First-principles data

ωB97M-V//ωB97X-D3(BJ) gives the gas-phase protolysis ZrCl3F + HF → ZrCl2F2 + HCl a κ$_{Eckart}$ (highest TS, 100 °C) of 1, a κ$_{Eckart}$ (highest TS, 200 °C) of 1, a κ$_{Eckart}$ (highest TS, 300 °C) of 1 and a κ$_{Eckart}$ (highest TS, 400 °C) of 1.

ωB97M-V//r2SCAN+rVV10 predicts that the ligand transfer F* + Hhfac → hfac* + HF, which hands hfac to a top Sn atom (originally bonded to 6 F) on SnF$_4$(001) (1.65 nm² surface cell) (remark: r2SCAN+rVV10 missed its lab check on barriers; a higher saddle may lie on the way) has an intrinsic barrier from the adsorbed state of 0.54 eV, an E$_{TS}$ − E$_{separated}$ reactants of -0.10 eV and a barrier for the reverse step, starting from the adsorbed products of 0.01 eV.

LAK ΔSCF on r2SCAN geometries predicts that a Zn atom (with a share of the trapped electrons; neighbours O at 1.89, 1.93 and 2.18 Å; nearest metal Ga at 2.40 Å; 4.86 Å from the defect) at interstitial H (charge -1; as a hydroxyl; nearest metals Zn at 2.4 Å, Ga at 2.4 Å, Zn at 2.4 Å, Zn at 2.6 Å and Ga at 3.2 Å) in amorphous Ga-Zn-O with Ga:Zn = 1:1 (remark: not checked against measurements; a learned potential made the glass; metals trap two of the electrons; includes a lasting rearrangement of the glass; without the cell's charged background, about 0.2 eV higher per unit of positive charge) has a Zn 2p BE shift vs. mean Zn BE of the defect-free film of -0.51 eV.

DFT-HSE06 predicts that the $\mathrm{Al_{Ge}}$–$\mathrm{In_{Ge}}$ complex in diamond-cubic germanium (space group Fd$\bar{3}$m) (net magnetization 1 μB (q = -1), 0 μB (q = -2)) (remark: the pair isn't bound at some charges; such values missed their lab check) has a Franck–Condon shift d$_{FC}$ in charge state -1, from the geometry of charge state -2 of 0.14 eV, a dimensionless Huang–Rhys coupling constant S for the defect relaxing in charge state -1 from its charge -2 geometry of 9.6, an energy of the effective phonon mode at charge -1, 1D configuration coordinate for the -1/-2 transition of 14 meV, a Franck–Condon shift d$_{FC}$ in charge state -2, from the geometry of charge state -1 of 0.16 eV, a dimensionless Huang–Rhys coupling constant S for the defect relaxing in charge state -2 from its charge -1 geometry of 9.8 and an energy of the effective phonon mode at charge -2, 1D configuration coordinate for the -1/-2 transition of 17 meV.

DFT-PBEsol gives substoichiometric polar Pca2_1 ZrO$_2$ with uncompensated oxygen vacancies occupying 3.12% of the O sublattice ((001) film at -2% biaxial strain (Zr$_{32}$O$_{62}$ cell), homogeneous polar-to-reversed-polar path via tetragonal symmetry) (remark: not checked against measurements) a ferroelectric switching barrier of 42.7 meV per formula unit, an energy difference between the reversed and initial states at fixed dopant positions of 0.2 meV per formula unit and a c-axis spontaneous polarization, half the polarization change on switching of 62.5 μC/cm2.

r2SCAN ΔSCF on r2SCAN+rVV10 geometries predicts that a Zr atom (in C3H9NOZr; bonded to N and O, and to 3 O of the surface) of the adsorbed product of the step (O)2Zr(NEtMe)2* + H2O → (O)2Zr(NEtMe)(OH)* + HNEtMe (earlier: Zr(NEtMe)4 binds at O-H and loses NEtMe as HNEtMe, then the grafted group loses NEtMe as HNEtMe to another O-H) on hydroxylated m-ZrO$_2$($\bar{1}$11) at a bridging OH coverage of 4.5 nm⁻² (adsorbed at a surface density of 0.75 × 10¹⁴ per cm²) (remark: its lab check passed, but had no case like this; the product may have lower forms; less sure for a transition metal in a compound) has a binding energy offset of the zirconium 3d5/2 photoemission peak from the substrate's own peak of -0.70 eV, an initial-state contribution to the Zr 3d5/2 core-level shift relative to the substrate peak of -0.90 eV and a screening component of the substrate-referenced zirconium 3d5/2 binding-energy shift of 0.20 eV.

rev-vdW-DF2 gives SiH$_3$N(CH$_3$)$_2$ on Si-terminated C54 TiSi$_2$(111) with a preadsorbed bromine density of 8.8 × 10¹⁴ atoms/cm² (surface cell area 1.36 nm²) (remark: this method missed its lab check on clean surfaces; the surface itself rearranges; an adsorbed state may be short-lived; it may split as it lands; the layer has a lower arrangement that the search missed; may include a further rebuilding of the surface; the layer is metastable) a surface binding energy of the adsorbate, E$_b$ (negative if bound) of -0.47 eV.

harmonic transition-state theory on r2SCAN+rVV10//rev-vdW-DF2 predicts that the reaction Sc(acac)3* → Sc(CH3C(O)CHC(CH2)O)(acac)2* + H* on Al/Sc-terminated Al3Sc(111) precovered with 1.5 acac per nm² (2.03 nm² cell, acac: acetylacetonate) (remark: the same calculation in rev-vdW-DF2 missed its lab check on clean surfaces' barriers; the barrier may be too high, as the path starts above the reactants' lowest state; the layer rearranges into a higher form than its reference, and a lower one may exist; may be too fast, as any rise to the separated fragments isn't counted) has a log10(k$_f$/s⁻¹) at 200 °C of 1.7, a log10(k$_f$/s⁻¹) at 300 °C of 3.7, a log10(k$_f$/s⁻¹) at 400 °C of 5.1 and a common logarithm of the reaction probability per surface collision from the gas phase at 300 °C, layer blocking not included of 0.0.

rev-vdW-DF2 predicts that the reaction Ni(CH2CHCH2)2* → Ni(CH2CHCH2)(CH2CCH2)* + H* on Si-terminated NiSi2(111) precovered with 2.6 N(CH3)2 per nm² (1.15 nm² cell) (remark: this method missed its lab check on clean surfaces' barriers; the barrier may be too low, as DFT didn't follow the whole path) has an activation energy from the adsorbed reactant of 1.54 eV, a transition-state energy relative to the gas-phase reactant of -0.58 eV and a TS energy shift, covered minus clean surface, gas-referenced of 0.89 eV.

HSE06 on r2SCAN+rVV10 geometries predicts that w-Zn$_{0.67}$Mg$_{0.33}$O with 8.33% La and 4.17% compensating vacancies on the cation sublattice (0 GPa, one Zn$_{26}$Mg$_{16}$La$_4$O$_{48}$ quasirandom supercell, spatially uniform +P to −P switching through P6_3/mmc) (remark: includes an atom's hop to another site) has a theoretical bandgap energy (at the transition state) of 3.20 eV.

PBEsol on HSE06 geometries predicts that the $\mathrm{Sr_{Hf}}$–$\mathrm{W_{Hf}}$ complex in monoclinic hafnium oxide (space group P2$_1$/c) (charge -2, spin 1, about C1 symmetry, nucleus: Sr with 7 O at 2.27 to 2.47 Å, part of the defect, 3.34 Å from the atom with the most spin) (remark: the isotropic part lacks core polarization) has an isotropic ⁸⁷Sr hyperfine coupling constant of -1.12 MHz and a ⁸⁷Sr anisotropic hyperfine coupling b (A∥ = a + 2b) of -0.16 MHz.

HSE06 ΔSCF on r2SCAN geometries predicts that an In atom (neighbours O at 2.09, 2.13, 2.15, 2.19 and 2.22 Å; H at 1.83 Å; nearest metal Zn at 2.85 Å; 1.83 Å from the defect) at interstitial H (charge -1; as H on metal; nearest metals In at 1.8 Å, In at 1.9 Å, Zn at 2.7 Å, Zn at 3.0 Å and In at 3.2 Å) in amorphous In-Ga-Zn-O (In:Ga:Zn = 2:1:1) (remark: not checked against measurements; a learned potential made the glass; usually not the lowest form at this charge; without the cell's charged background, about 0.2 eV higher per unit of positive charge) has an In 3d BE shift vs. mean In BE of the defect-free film of -0.57 eV.

detailed balance with unit sticking on RPBE//rev-vdW-DF2 gives AlH2Cp adsorbed on Al/Ru-terminated RuAl(110) (remark: the same calculation in rev-vdW-DF2 missed its lab check on binding energies; an adsorbate's ring lies on the surface, and has nearly left its metal) a log10(k$_{des}$/s⁻¹) at 200 °C of -10.2, a log10(k$_{des}$/s⁻¹) at 300 °C of -5.2 and a log10(k$_{des}$/s⁻¹) at 400 °C of -1.6.

DFT-HSE06 predicts that Sr on As's site in alpha-As2Te3 (space group C2/m) (on the 4i site with 6 Te neighbours at a mean 2.87 Å) (remark: this charge state isn't settled) has a d$_{NN}$(Sr–Te) at q = +1 of 3.23 angstrom, an off-centre displacement of the Sr atom at charge +1 of 0.76 angstrom, a d$_{NN}$(Sr–Te) at q = -1 of 3.16 angstrom and an off-centre displacement of the Sr atom at charge -1 of 0.19 angstrom.

PBEsol on HSE06 geometries gives Zr on Ga's site in zinc-blende GaP (space group F-43m) (charge -1, spin 1, about Td symmetry, nucleus: P with 3 Ga at 2.33 to 2.34 Å and 1 Zr at 2.51 Å, 2.51 Å from the atom with the most spin, mean of 4 alike) (remark: a mean over unlike nuclei or directions) a local spin population from Voronoi analysis of 0.064 electrons.

harmonic transition-state theory on r2SCAN+rVV10//rev-vdW-DF2 gives the surface reaction N$_2$H$_4$(ads) → 2 NH$_2$(ads) on Mo(321) with 2.4 preadsorbed Cp ligands per nm² (surface cell area 1.67 nm²) (remark: the same calculation in rev-vdW-DF2 missed its lab check on clean surfaces' barriers; the layer has a lower arrangement that the search missed; any barrier to entering the layer is left out) a common logarithm of the reaction probability per surface collision from the gas phase at 300 °C, layer blocking not included of 0.0.